Crystal, Symmetry, System, Functional, Remark, Result
orthorhombic In2WO6, "P212121, orthorhombic", (001) surface, r2SCAN, -, γ_surf 1.30 J m-2
1T-ZrS2, P-3m1, -, optB86b-vdW, -, total magnetic moment per atom 0.00 μB/atom
CoIn8, P-62m, -, r2SCAN, -, shear modulus of elasticity 17 GPa; Young's modulus E 46 GPa
ZnSn(BO3)2, R-3, -, HSE06, -, "HSE06 Fermi surface complexity factor for electrons 1; m_e* (HSE06, lightest direction) 0.46 m₀; HSE06 electron effective mass along the heaviest direction 0.94 m₀; assured N_v*K* for electrons (HSE06) 1; assured electron DOS mass m_de calculated with the HSE06 hybrid functional 0.57 m₀; minimum vertical separation between the two lowest conduction bands near the CBM (HSE06, up to 5 eV) 3.15 eV"
hexagonal iridium monoboride, "P-6m2, hexagonal", Br at an interstitial site, r2SCAN, -, excess volume of the cell with one added Br atom over the pristine cell 39.6 Å3; change in total magnetization of the cell upon insertion of one Br atom 0.00 Bohr magnetons
monoclinic PtGeBi, "P2/m, monoclinic", -, r2SCAN, -, bulk modulus B 98 GPa
CdZnS2, P-4m2, Pb on Cd's site, "the study of a defect (r2SCAN, against HSE06's band edges)", -, "defect formation energy (DFE) with E_F at the center of the band gap, under defect-favoring growth conditions 1.06 eV"
LaCu4Zn2, Pnma, -, r2SCAN+rVV10, -, formation energy from the elements -0.20 eV/atom
Sr3Mg7Sn4, C2/m, -, r2SCAN+rVV10, -, elongation ratio of the Wulff shape 1; equilibrium crystal shape (ECS) flatness 1.073; surface area fraction of the dominant form on the equilibrium crystal shape 17 %; average surface energy of the equilibrium crystal shape 0.82 J m-2; 5 nm particle formation energy -0.293 eV/atom; Wulff crystal sphericity 0.96
Ti4VGe3, P-31m, -, r2SCAN, -, volume 15.5 Å³/atom
monoclinic Ba2Cu2HfS5, "C2/m, monoclinic", -, r2SCANh, -, volume 22.3 Å³/atom
monoclinic Zn2Sn2Sb3As, "C2, monoclinic", Ag replacing Zn, a hydrogen-like model (on r2SCAN+rVV10's band mass), a hydrogen-like estimate, "acceptor charge transition level referenced to the VBM 0.02 eV; deepest defect transition level, from the nearer of the VBM and CBM 0.02 eV"
orthorhombic distrontium copper trioxide, "Immm, orthorhombic", -, r2SCAN+rVV10, -, bulk modulus B 112 GPa
tetragonal Ga2MoO6, "P42/mnm, tetragonal", -, an optimally tuned hybrid with spin-orbit coupling, -, calculated band gap 2.19 eV
Hf2Ge, I4/mcm, -, r2SCAN, -, bulk modulus B 142 GPa
monoclinic CaTiGeO5, "C2/c, monoclinic", -, r2SCAN, -, calculated band gap 3.27 eV